[harmonic transition-state theory on RPBE//rev-vdW-DF2] MoO(OH)* dissociation to MoO* + OH* on Mo3Si(110)-Si: log10 of the forward rate constant in s⁻¹ (200 °C) = 5.3, log10 of the forward rate constant in s⁻¹ (300 °C) = 6.7, log10 of the forward rate constant in s⁻¹ (400 °C) = 7.7, log10 of the backward rate constant in s⁻¹ (300 °C, per site at unit coverages) = 8.7
[harmonic transition-state theory on RPBE//rev-vdW-DF2] reaction Rh(Cp)* + O* → Rh(cyclo[CCHCHCHCH])* + OH* on Rh(211): log10 of the forward rate constant in s⁻¹ (200 °C, per site at unit coverages) = 0.6, log10 of the forward rate constant in s⁻¹ (300 °C, per site at unit coverages) = 2.7, log10 of the forward rate constant in s⁻¹ (400 °C, per site at unit coverages) = 4.3, log10 of the backward rate constant in s⁻¹ (300 °C, per site at unit coverages) = 4.3
[harmonic transition-state theory on rev-vdW-DF2] the reaction CH3C(C)CH3* + O* → CH3C(C)CH2* + OH* on W(110) (remark: this method missed its lab check on barriers): log10 of the forward rate constant in s⁻¹ (200 °C, per site at unit coverages) = 0.5, log10 of the forward rate constant in s⁻¹ (300 °C, per site at unit coverages) = 2.7, log10 of the forward rate constant in s⁻¹ (400 °C, per site at unit coverages) = 4.3, log10 of the backward rate constant in s⁻¹ (300 °C, per site at unit coverages) = 8.3
[harmonic transition-state theory on rev-vdW-DF2] the reaction CH2CHCHCH2* → CH2CHCHCH* + H* on Ru(10-11) (remark: this method missed its lab check on barriers): log10 of the forward rate constant in s⁻¹ (200 °C) = 10.9, log10 of the forward rate constant in s⁻¹ (300 °C) = 11.4, log10 of the forward rate constant in s⁻¹ (400 °C) = 11.6, log10 of the backward rate constant in s⁻¹ (300 °C, per site at unit coverages) = 7.4, log10 of the reaction probability per collision from the gas (300 °C) = 0.0
[harmonic transition-state theory on rev-vdW-DF2] bond-breaking step that turns adsorbed CH3 into adsorbed CH2 plus hydrogen adatom on Al/Ir-terminated IrAl(110) (remark: this method missed its lab check on barriers): log10 of the forward rate constant in s⁻¹ (200 °C) = 8.1, log10 of the forward rate constant in s⁻¹ (300 °C) = 8.8, log10 of the forward rate constant in s⁻¹ (400 °C) = 9.3, log10 of the backward rate constant in s⁻¹ (300 °C, per site at unit coverages) = 8.0
[harmonic transition-state theory on RPBE//rev-vdW-DF2] decomposition step of surface-bound cyclic C(CH2)CHCHCHCH to cyclic C(CH)CHCHCHCH plus adsorbed H on Ir(211): log10 of the forward rate constant in s⁻¹ (200 °C) = 4.6, log10 of the forward rate constant in s⁻¹ (300 °C) = 6.0, log10 of the forward rate constant in s⁻¹ (400 °C) = 7.0, log10 of the backward rate constant in s⁻¹ (300 °C, per site at unit coverages) = 7.8, log10 of the reaction probability per collision from the gas (300 °C) = 0.0
[harmonic transition-state theory on optB88-vdW//rev-vdW-DF2] reaction of adsorbed AlCl with adsorbed H to form adsorbed Al and adsorbed HCl on Cu(111) (remark: the same calculation in rev-vdW-DF2 missed its lab check on barriers; only an estimate, as no saddle converged): log10 of the forward rate constant in s⁻¹ (200 °C, per site at unit coverages) = -6.3, log10 of the forward rate constant in s⁻¹ (300 °C, per site at unit coverages) = -2.5, log10 of the forward rate constant in s⁻¹ (400 °C, per site at unit coverages) = 0.2
[harmonic transition-state theory on rev-vdW-DF2] reaction Al(iPr-amd)Cl2* → Al(iPr-amd)Cl* + Cl* on Al/Ni-terminated NiAl(110), iPr-amd: N,N'-diisopropylacetamidinate (remark: this method missed its lab check on barriers): log10 of the forward rate constant in s⁻¹ (200 °C) = 11.9, log10 of the forward rate constant in s⁻¹ (300 °C) = 12.1, log10 of the forward rate constant in s⁻¹ (400 °C) = 12.2, log10 of the backward rate constant in s⁻¹ (300 °C, per site at unit coverages) = 10.1, log10 of the reaction probability per collision from the gas (300 °C) = 0.0
[harmonic transition-state theory on r²SCAN+rVV10//rev-vdW-DF2] elementary step Al(Me-AMD)I* → AlI* + Me-AMD* over the Al–Co-terminated (110) surface of CoAl, Me-amd: N,N'-dimethylacetamidinate (remark: the same calculation in rev-vdW-DF2 missed its lab check on barriers; a bond is so stretched that an adsorbate may be little more than its pieces; the barrier may be far too high, as the path may not begin at the reactant's lowest pose; the slab's lower magnetic state isn't used): log10 of the forward rate constant in s⁻¹ (200 °C) = -0.8, log10 of the forward rate constant in s⁻¹ (300 °C) = 1.0, log10 of the forward rate constant in s⁻¹ (400 °C) = 2.3
[harmonic transition-state theory on optB88-vdW//rev-vdW-DF2] SiCl3N(C(CH3)(NCH(CH3)2))(CH(CH3)2)* → iPr-amd* + SiCl3* on the Ni/Si-terminated NiSi(111) surface, iPr-amd: N,N'-diisopropylacetamidinate (remark: the same calculation in rev-vdW-DF2 missed its lab check on barriers; a lower, chelated state may have been missed; only an estimate, as no saddle converged): log10 of the forward rate constant in s⁻¹ (200 °C) = 0.8, log10 of the forward rate constant in s⁻¹ (300 °C) = 2.9, log10 of the forward rate constant in s⁻¹ (400 °C) = 4.5
[harmonic transition-state theory on r²SCAN+rVV10//rev-vdW-DF2] the reaction SiBr* → Br* + Si* on Mo(110) (remark: the same calculation in rev-vdW-DF2 missed its lab check on barriers; the saddle is mainly another motion than the bond's breaking): log10 of the forward rate constant in s⁻¹ (200 °C) = 9.3, log10 of the forward rate constant in s⁻¹ (300 °C) = 9.8, log10 of the forward rate constant in s⁻¹ (400 °C) = 10.2, log10 of the backward rate constant in s⁻¹ (300 °C, per site at unit coverages) = 0.6
[harmonic transition-state theory on optB88-vdW//rev-vdW-DF2] SiF2I* → SiF2* + I* on the Si-terminated CoSi2(111) surface (remark: the same calculation in rev-vdW-DF2 missed its lab check on barriers): log10 of the forward rate constant in s⁻¹ (200 °C) = 11.2, log10 of the forward rate constant in s⁻¹ (300 °C) = 11.4, log10 of the forward rate constant in s⁻¹ (400 °C) = 11.6, log10 of the backward rate constant in s⁻¹ (300 °C, per site at unit coverages) = 9.4